Computed values

wurtzite gallium nitride [No. 186], boron-arsenic pair (BGa–AsN), charge +1, spin 1/2, about Cs symmetry, nucleus: Ga with 3 N at 1.92 to 1.93 Å and 1 As at 2.31 Å, 2.31 Å from the atom with the most spin by DD-PBE0 on HSE06 geometries -> ⁶⁹Ga quadrupolar coupling constant C<sub>Q</sub> 17.7 MHz, spin density integrated over the atom's Voronoi cell 0.013 electrons
beta-gallium oxide, vacancy-sulfur pair (VO–SO), charge +1, spin 1/2, on the O site with 3 Ga at a mean 1.91 Å and the O site with 3 Ga at a mean 1.91 Å, about C1 symmetry, nucleus: Ga with 5 O at 1.90 to 2.05 Å, 3.43 Å from the atom with the most spin by r2SCAN on HSE06 geometries (remark: this charge is never the stable one) -> ⁶⁹Ga quadrupolar coupling constant C<sub>Q</sub> 26.6 MHz, spin density integrated over the atom's Voronoi cell 0.101 electrons